DFT results

| formula | space group | functional | RPA-calculated energy of formation per atom of nitrogen [eV] |
|---|---|---|---|
| Be2NbN3 | Cc | derived from the RPA on formation and cohesion (on PBEsol's orbitals) | -1.94 |
| Li<sub>4</sub>CrN<sub>3</sub> | C2/m | derived from the RPA on formation and cohesion (on PBEsol's orbitals) | -1.71 |
| chalcopyrite magnesium silicon nitride | I-42d | derived from the RPA on formation and cohesion (on PBEsol's orbitals) | -2.49 |
| SrZrN<sub>2</sub> | R-3m | derived from the RPA on formation and cohesion (on PBEsol's orbitals) | -2.88 |
| ordered Na<sub>0.5</sub>Li<sub>2.5</sub>BN<sub>2</sub> | Cmmm | derived from the RPA on formation and cohesion (on PBEsol's orbitals) | -2.51 |
| Be2PN3 | C2221 | derived from the RPA on formation and cohesion (on PBEsol's orbitals) | -2.13 |
| Cs2CrSiN4 | F-43m, cubic | derived from the RPA on formation and cohesion (on PBEsol's orbitals) | -1.07 |
| Li<sub>2</sub>Ca<sub>5</sub>B<sub>2</sub>N<sub>6</sub> | P2/m | derived from the RPA on formation and cohesion (on PBEsol's orbitals) | -2.49 |
| NaSi<sub>2</sub>N<sub>3</sub> | Cmc2<sub>1</sub> | derived from the RPA on formation and cohesion (on PBEsol's orbitals) | -2.22 |
| Li<sub>13</sub>Cu<sub>2</sub>N<sub>5</sub> | P6/mmm | derived from the RPA on formation and cohesion (on PBEsol's orbitals) | -1.57 |
| LiZnBN2 | I-4m2 | derived from the RPA on formation and cohesion (on PBEsol's orbitals) | -1.61 |
| tetragonal caesium azide | I4/mcm | derived from the RPA on formation and cohesion (on PBEsol's orbitals) | -0.03 |